When YCo2Zn5 (Immm, no. 71) is calculated with r2SCAN meta-GGA, the elastic constant (C44) is 29.6 GPa, the elastic constant (C55) is 45.3 GPa and the elastic constant (C66) is 55.1 GPa. We ran r2SCAN meta-GGA on La2CoAgGa (P21/m, no. 11) and found that its elastic constant (C46) is -1.9 GPa. We ran r2SCAN meta-GGA on La8Mg2Zn (C2/m, no. 12) and found that its elastic constant (C46) is 9.5 GPa. When W3MoTe6Se2 (P-6m2, no. 187) is calculated with r2SCAN+rVV10, the elastic constant (C11) is 151 GPa, the elastic constant (C12) is 29.5 GPa, the elastic constant (C13) is 11.4 GPa, the elastic constant (C33) is 45.7 GPa and the elastic constant (C44) is 17.9 GPa. When Zr6MoZn5 (Cmmm, no. 65) is calculated with r2SCAN meta-GGA, the elastic constant (C11) is 194 GPa, the elastic constant (C12) is 59.6 GPa, the elastic constant (C13) is 101 GPa, the elastic constant (C22) is 199 GPa, the elastic constant (C23) is 99.6 GPa and the elastic constant (C33) is 153 GPa. When painite (CaAl9ZrO15(BO3)) is calculated with r2SCAN meta-GGA, the elastic constant (C11) is 406 GPa, the elastic constant (C12) is 153 GPa, the elastic constant (C13) is 107 GPa, the elastic constant (C33) is 421 GPa and the elastic constant (C44) is 120 GPa. We ran r2SCAN+rVV10 on Y3GaSe6 (Cmc21, no. 36) and found that its elastic constant (C11) is 123 GPa, its elastic constant (C12) is 33.8 GPa, its elastic constant (C13) is 36.8 GPa, its elastic constant (C22) is 102 GPa, its elastic constant (C23) is 29.3 GPa and its elastic constant (C33) is 117 GPa. When Ni3(PO4)2·8H2O (C2/m, no. 12) is calculated with r2SCAN+U+rVV10, the elastic constant (C46) is -0.1 GPa. When MgRh6Ge3P (P-6m2, no. 187) is calculated with r2SCAN meta-GGA, the elastic constant (C11) is 296 GPa, the elastic constant (C12) is 144 GPa, the elastic constant (C13) is 165 GPa, the elastic constant (C33) is 254 GPa and the elastic constant (C44) is 91.0 GPa. We ran r2SCAN meta-GGA on β-AgCuPO4 and found that its elastic constant (C44) is 38.8 GPa, its elastic constant (C55) is 22.6 GPa and its elastic constant (C66) is 39.8 GPa. When RaMnP2O7 (P-1) is calculated with r2SCAN+U, the elastic constant (C45) is 4.9 GPa, the elastic constant (C46) is 1.9 GPa and the elastic constant (C56) is -2.2 GPa. When CuGaI4 (I-4, no. 82) is calculated with r2SCAN+rVV10, the elastic constant (C11) is 21.6 GPa, the elastic constant (C12) is 6.1 GPa, the elastic constant (C13) is 13.8 GPa, the elastic constant (C33) is 27.7 GPa, the elastic constant (C44) is 15.8 GPa and the elastic constant (C66) is 9.9 GPa. We ran r2SCAN+rVV10 on PdAl2Cl8 (P21/c) and found that its elastic constant (C46) is 1.0 GPa. When ordered Ba0.8125Sr0.1875 (Amm2, no. 38) is calculated with r2SCAN meta-GGA, the elastic constant (C11) is 19.0 GPa, the elastic constant (C12) is 2.2 GPa, the elastic constant (C13) is 8.7 GPa, the elastic constant (C22) is 19.1 GPa, the elastic constant (C23) is 2.1 GPa and the elastic constant (C33) is 19.2 GPa. When Nb2Au3 (I4/mmm, no. 139) is calculated with r2SCAN meta-GGA, the elastic constant (C11) is 243 GPa, the elastic constant (C12) is 138 GPa, the elastic constant (C13) is 149 GPa, the elastic constant (C33) is 254 GPa, the elastic constant (C44) is 76.9 GPa and the elastic constant (C66) is 40.0 GPa. We ran r2SCAN+rVV10 on RbMnAs (P4/nmm, no. 129) and found that its elastic constant (C11) is 74.3 GPa, its elastic constant (C12) is 5.1 GPa, its elastic constant (C13) is 16.5 GPa, its elastic constant (C33) is 36.2 GPa, its elastic constant (C44) is 11.7 GPa and its elastic constant (C66) is 31.0 GPa. When Y3Mg3PtCuAl (P-6, no. 174) is calculated with r2SCAN meta-GGA, the elastic constant (C11) is 94.6 GPa, the elastic constant (C12) is 42.1 GPa, the elastic constant (C13) is 60.5 GPa, the elastic constant (C33) is 92.0 GPa and the elastic constant (C44) is 50.4 GPa. We ran r2SCAN meta-GGA on Sr2Cu2S3 (C2/m, no. 12) and found that its elastic constant (C44) is 48.1 GPa, its elastic constant (C55) is 30.5 GPa, its elastic constant (C66) is 0.8 GPa, its elastic constant (C15) is -0.6 GPa, its elastic constant (C25) is -2.5 GPa and its elastic constant (C35) is -5.9 GPa. We ran r2SCAN+rVV10 on C16H18Cu3N2O18P4 (P-1, no. 2) and found that its elastic constant (C11) is 27.3 GPa, its elastic constant (C12) is 29.6 GPa, its elastic constant (C13) is 28.5 GPa, its elastic constant (C22) is 77.1 GPa, its elastic constant (C23) is 27.9 GPa and its elastic constant (C33) is 68.0 GPa. We ran r2SCAN+rVV10 on K2ScP2S7 (P-1, no. 2) and found that its elastic constant (C11) is 57.5 GPa, its elastic constant (C12) is 15.9 GPa, its elastic constant (C13) is 12.6 GPa, its elastic constant (C22) is 40.2 GPa, its elastic constant (C23) is 10.4 GPa and its elastic constant (C33) is 53.4 GPa. When SrCu2Si2 (I4/mmm, no. 139) is calculated with r2SCAN meta-GGA, the elastic constant (C11) is 181 GPa, the elastic constant (C12) is 32.9 GPa, the elastic constant (C13) is 59.0 GPa, the elastic constant (C33) is 166 GPa, the elastic constant (C44) is 69.3 GPa and the elastic constant (C66) is 49.6 GPa. We ran r2SCAN meta-GGA on Sc3MgPt2 (Pmc21) and found that its elastic constant (C11) is 127 GPa, its elastic constant (C12) is 90.7 GPa, its elastic constant (C13) is 84.9 GPa, its elastic constant (C22) is 160 GPa, its elastic constant (C23) is 70.6 GPa and its elastic constant (C33) is 90.9 GPa. We ran r2SCAN+U+rVV10 on FeSeCl7 (P1) and found that its elastic constant (C11) is 22.9 GPa, its elastic constant (C12) is 9.0 GPa, its elastic constant (C13) is 7.2 GPa, its elastic constant (C22) is 21.8 GPa, its elastic constant (C23) is 7.5 GPa and its elastic constant (C33) is 22.5 GPa. We ran r2SCAN+rVV10 on C10H7F2MnO2 (P-1, no. 2) and found that its elastic constant (C24) is 1.1 GPa, its elastic constant (C25) is -0.6 GPa, its elastic constant (C26) is -2.6 GPa, its elastic constant (C34) is 1.7 GPa, its elastic constant (C35) is -2.2 GPa and its elastic constant (C36) is 1.3 GPa.